formula & symmetry & functional & result \\
\hline
potassium metaantimonate & Fd-3m & r2SCAN & mean Bader charge (K) 0.85 e; mean Bader charge (Sb) 3.11 e; mean Bader charge (O) -1.32 e \\
NaCaNpCl6 & P-31c & r²SCAN+U & sizes of spin moments (with spin-orbit coupling, Np) 3.57 μB; net spin moment (with spin-orbit coupling) 3.88 μB per formula unit \\
Mn2NiCuN & P4/mmm & r2SCAN & formation energy -0.29 eV per atom \\
Cu3SbS4 & P-43m & r2SCAN & bulk modulus 77 GPa \\
Mg2PtZn & I-4m2 & r2SCAN & electrons per atom (filled shells, Pt 5d) 9.4; band centre from the Fermi level (filled shells, Pt 5d) -3.44 eV; electrons per atom (filled shells, Zn 3d) 10; band centre from the Fermi level (filled shells, Zn 3d) -7.63 eV \\
K2FeBr4 & P-1 & r²SCAN+U+rVV10 & mean Bader basin volume (K) 22.0 Å³; mean Bader basin volume (Fe) 14.2 Å³; mean Bader basin volume (Br) 42.3 Å³ \\
ZnVF6 & P-1 & r²SCAN+U & magnetisation 0.12 T \\
WMo2Br12 & P-31m & r²SCAN+U+rVV10 & Neel temperature 24 K; mean field temperature 55 K; Curie Weiss temperature -47 K; magnon bandwidth 9.7 meV; fastest magnon speed 4.2 km/s \\
YZr2Ni9 & P4/mmm & r2SCAN & absorption of a small sphere in water (400 to 700 nm) 8.2 μm²/μm³; absorption of a small sphere in water (700 to 1350 nm) 1.5 μm²/μm³ \\
Cs3NbF7 & Cm & r2SCAN & electron density of states mass 17 m_e; effective density of conduction states at 300 K 1.8e+21 per cm³; distance to the next conduction band of its spin 0.92 eV; distance to the conduction bottom of the other spin 0.56 eV; hole density of states mass 15 m_e; effective density of valence states at 300 K 1.5e+21 per cm³ \\
Ba2Sr6RhPt & Fm-3m & r2SCAN & volume 44.9 Å³ per atom \\
KYO2 & P63/mmc & HSE06 & calculated band gap 5.75 eV \\
Co4MnS8 & C2/m & r2SCAN & elastic constant (C44) 63.7 GPa; elastic constant (C55) 39.8 GPa; elastic constant (C66) 38.2 GPa; elastic constant (C15) -1.7 GPa; elastic constant (C25) -4.0 GPa; elastic constant (C35) 9.0 GPa \\
LiBa2AlO4 & P21/m & r2SCAN & electron mass (at 4° from c) 0.56 m_e; electron mass (at 4° from the normal to the bc plane) 0.97 m_e; electron mass (along b) 2.8 m_e \\
Pb2Cu(BO3)2 & P21/c & r²SCAN+U & sizes of spin moments (with spin-orbit coupling, Cu) 0.69 μB; net spin moment (with spin-orbit coupling) 1.00 μB per formula unit \\
YNi2Sb & P63/mmc & r2SCAN & reflectance (450 nm) 38 %; reflectance (550 nm) 38 %; reflectance (633 nm) 41 %; reflectance (650 nm) 42 % \\